Simulation summary

| Crystal | Symmetry | Case | experimental value | Method | Remark | Result |
|---|---|---|---|---|---|---|
| PtNi2 | P-3m1 | - | - | r²SCAN+SOC | - | density of electronic states g(E) within roughly 0.2 eV on either side of the Fermi level 1.187 states/eV per atom; maximum site-projected spin moment 0.826 Bohr magnetons; maximum magnitude of the site-projected orbital moment 0.054 Bohr magnetons |
| Tl2MgP2 | P63/mmc | - | - | hybrid DFT (HSE06) | - | density of electronic states g(E) within roughly 0.2 eV on either side of the Fermi level 0.098 states/eV per atom |
| KHg4Bi3 | P4/mmm | - | - | DFT (r2SCAN) | - | density of electronic states g(E) within roughly 0.2 eV on either side of the Fermi level 0.374 states/eV per atom |
| Nb3Si2 | P4/mbm | - | - | PBEsol+SOC | - | density of electronic states g(E) within roughly 0.2 eV on either side of the Fermi level 0.697 states/eV per atom |
| C40 VSi2 | P6222 | -1% uniaxial strain parallel to [0001] | - | TPSS | - | density of electronic states g(E) within roughly 0.2 eV on either side of the Fermi level 0.554 states/eV per atom |
| ordered In0.75Al0.25P | R-3m | - | - | DFT-LDA | doubtful | density of electronic states g(E) within roughly 0.2 eV on either side of the Fermi level 0.494 states/eV per atom |
| Ni5Pt2Fe2Mn | P4/mmm | -0.5% uniaxial strain parallel to [100] | - | DFT (PBEsol) | - | density of electronic states g(E) within roughly 0.2 eV on either side of the Fermi level 1.281 states/eV per atom; electron spin polarization in an energy window around E_F -23.48 %; maximum site-projected spin moment 3.108 Bohr magnetons; E(ε) − E(0) 0.231 meV atom⁻¹; tension-positive uniaxial stress -1.290 GPa |
| Nb2Se3 | P21/m | - | - | hybrid DFT (HSE06) | - | density of electronic states g(E) within roughly 0.2 eV on either side of the Fermi level 0.272 states/eV per atom |
| Co2Pd2SbAs | P4mm | - | - | hybrid DFT (HSE06) | - | density of electronic states g(E) within roughly 0.2 eV on either side of the Fermi level 0.139 states/eV per atom |
| RhZrHf4 | P4/mmm | +0.5% uniaxial strain parallel to [001] | - | DFT (r2SCAN) | - | density of electronic states g(E) within roughly 0.2 eV on either side of the Fermi level 0.923 states/eV per atom; E(ε) − E(0) 0.045 meV atom⁻¹; tension-positive uniaxial stress 0.382 GPa |
| Ru2Nb2C3 | C2/m | - | - | optB86b-vdW | - | density of electronic states g(E) within roughly 0.2 eV on either side of the Fermi level 0.378 states/eV per atom |
| In2CaSb | P4/mmm | - | - | sX-LDA | - | density of electronic states g(E) within roughly 0.2 eV on either side of the Fermi level 0.403 states/eV per atom |
| TaS2 | R-3m | - | - | DFT-LDA | - | density of electronic states g(E) within roughly 0.2 eV on either side of the Fermi level 0.534 states/eV per atom |
| Pd3Pt | Cmmm | - | - | DFT-LDA | - | density of electronic states g(E) within roughly 0.2 eV on either side of the Fermi level 1.992 states/eV per atom; average Fermi velocity 2.741 10⁵ m/s |
| Co5Ta | C2/m | - | - | PBEsol+SOC | - | density of electronic states g(E) within roughly 0.2 eV on either side of the Fermi level 1.182 states/eV per atom; maximum site-projected spin moment 1.354 Bohr magnetons; maximum magnitude of the site-projected orbital moment 0.065 Bohr magnetons |
| PdRuAs | F-43m | in the RuPdP lattice | - | hybrid DFT (HSE06) | - | density of electronic states g(E) within roughly 0.2 eV on either side of the Fermi level 0.285 states/eV per atom; average Fermi velocity 9.644 10⁵ m/s |
| GaNiPdHf | F-43m | in the TiPdNiGa lattice | - | DFT-LDA | - | density of electronic states g(E) within roughly 0.2 eV on either side of the Fermi level 0.596 states/eV per atom; average Fermi velocity 3.906 10⁵ m/s; maximum site-projected spin moment 0.000 Bohr magnetons |
| YbCu2 | Fd-3m | - | - | DFT (PBEsol) | doubtful: two programs disagree under PBEsol | density of electronic states g(E) within roughly 0.2 eV on either side of the Fermi level 0.646 states/eV per atom |
| Bi2AsSe2 | C2/m | in the Sb2AsSe2 lattice | - | rev-vdW-DF2 | - | density of electronic states g(E) within roughly 0.2 eV on either side of the Fermi level 0.108 states/eV per atom |
| ZrPdSi | P63mc | - | - | DFT-LDA | - | density of electronic states g(E) within roughly 0.2 eV on either side of the Fermi level 0.279 states/eV per atom |
| CrV2WN4 | P-6m2 | +3% uniaxial strain along [0001], other dimensions held | - | optB88-vdW | - | density of electronic states g(E) within roughly 0.2 eV on either side of the Fermi level 0.602 states/eV per atom |
| Ba2MgAg3Sn4 | P-4m2 | - | - | DFT (PBEsol) | - | density of electronic states g(E) within roughly 0.2 eV on either side of the Fermi level 0.435 states/eV per atom |
| Cu3Ni2Co2 | Imm2 | under 16 GPa | - | vdW-DF2 | - | density of electronic states g(E) within roughly 0.2 eV on either side of the Fermi level 1.009 states/eV per atom; electron spin polarization in an energy window around E_F -66.20 %; maximum site-projected spin moment 1.455 Bohr magnetons |
| Ni3SbI3 | Pm | - | - | DFT (r2SCAN) | - | density of electronic states g(E) within roughly 0.2 eV on either side of the Fermi level 0.954 states/eV per atom |
| Al5CuRh4 | P4/mmm | +2.4% biaxial strain in (001), no Poisson relaxation | - | BLYP | doubtful | density of electronic states g(E) within roughly 0.2 eV on either side of the Fermi level 0.378 states/eV per atom |
| V3Co | Pm-3n | +1% uniaxial strain along [110] | - | hybrid DFT (HSE06) | doubtful: the average over energy may be far from the value at the Fermi level itself, and can even change the other way | density of electronic states g(E) within roughly 0.2 eV on either side of the Fermi level 0.342 states/eV per atom |
| InCuLi2 | F-43m | in the Li2AgIn lattice | - | DFT (r2SCAN) | - | density of electronic states g(E) within roughly 0.2 eV on either side of the Fermi level 0.336 states/eV per atom; average Fermi velocity 9.879 10⁵ m/s |
| InCu4Co | F-43m | biaxially strained by -0.8% in the (001) plane | - | DFT (r2SCAN) | doubtful: the cells may be in different spin or electronic states, so their differences needn't come from the stated change | density of electronic states g(E) within roughly 0.2 eV on either side of the Fermi level 0.652 states/eV per atom; electron spin polarization in an energy window around E_F -42.25 %; maximum site-projected spin moment 1.932 Bohr magnetons; E(ε) − E(0) -32.27 meV atom⁻¹; mean in-plane stress σ_∥ (positive = tensile) -0.636 GPa |
| Mn | Im-3m | under 10 GPa | Mn (α, I-43m) at ambient pressure: ordered moment = 0.5 μB (for Mn, neutron diffraction) | PBEsol+SOC | - | density of electronic states g(E) within roughly 0.2 eV on either side of the Fermi level 1.948 states/eV per atom; maximum site-projected spin moment 0.532 Bohr magnetons; maximum magnitude of the site-projected orbital moment 0.000 Bohr magnetons; H − H(P63/mmc) 108.6 meV atom⁻¹ |
| CoIrNb6 | I4/mmm | in the V6IrCo lattice | - | DFT (r2SCAN) | - | density of electronic states g(E) within roughly 0.2 eV on either side of the Fermi level 0.734 states/eV per atom |
| CoMn2S2O4 | Cm | +0.8% uniaxial strain parallel to [010] | - | rVV10 | - | density of electronic states g(E) within roughly 0.2 eV on either side of the Fermi level 0.414 states/eV per atom; maximum site-projected spin moment 2.610 Bohr magnetons; E(ε) − E(0) 0.251 meV atom⁻¹; tension-positive uniaxial stress 0.895 GPa |
| Al6AgCoRu2 | Amm2 | - | - | BEEF-vdW | - | density of electronic states g(E) within roughly 0.2 eV on either side of the Fermi level 0.369 states/eV per atom |